| Formula | Symmetry | Case | Functional | Remark | Result |
|---|---|---|---|---|---|
| Bi2OS2 | P4/nmm | - | PET-OMAD-S+D3(BJ) (machine-learned potential) | - | atomic volume 21 Å³ per atom |
| NaLi2Rh3O6 | C2/m | - | DFT (PBE) | - | volumetric mass density 5.967 g/cm3; mean nearest-neighbor separation 2.103 Å; lattice constant a 5.394 Å; lattice parameter b 9.322 Å; c-axis lattice parameter 5.214 Å; interaxial angle β in the conventional cell 110.4 ° |
| SnZnSe2 | R3m | sheet, 1 layer | PBE+D3(BJ) | doubtful | conduction-band effective mass 0.44 m0 |
| BaSrTi2O6 | R3m | neutral Sr vacancy (V_Sr), 40 atoms per supercell, pure elements as reference | r2SCAN meta-GGA | - | E_f 9.7 eV |